At the GGA-PBEsol level, MnCo5Ga6 (space group Immm) shows a theoretical bandgap energy of 0.00 eV.
According to GGA-PBEsol, tetragonal lithium iron(III) oxide (space group I41/amd) has a magnetic moment of 0.74 μB per atom.
At the r²SCAN level, PbN3Cl (space group P21/m) shows a cell volume per atom of 17.1 A^3/atom.
At the GGA-PBEsol level, rhombohedral Mg4CdS3Se2 (space group R3m) shows a hole eff. mass (directional harmonic avg.) of 0.505 m0.